| Compound | Symmetry | Functional | Average volume per atom [Å^3/atom] |
|---|---|---|---|
| ordered Ba0.5Sr0.5Ge2Sb2 | P2/m | vdW-DF-cx | 29 |